Computed values

the reaction CHCHCHCHC* → CCHCHCHC* + H* on Ru(0001) | r2SCAN+rVV10//rev-vdW-DF2 (remark: not checked against measurements) | ΔEr (each adsorbed species calculated separately) -0.45 eV
reaction MoCpN(CO)* → MoN(CO)* + (Cp)* on Mo(110) | optB88-vdW//rev-vdW-DF2 (remark: this method puts whole depositions too far uphill) | ΔEr (each adsorbed species calculated separately) 0.46 eV
decomposition of surface-bound C2H2 to surface-bound CHC and H on Rh(111) with 4.0 coadsorbed CH3C per nm², simulation cell of 1.01 nm² in the surface plane | RPBE//rev-vdW-DF2 (remark: not checked against measurements) | ΔEr (each adsorbed species calculated separately) 0.36 eV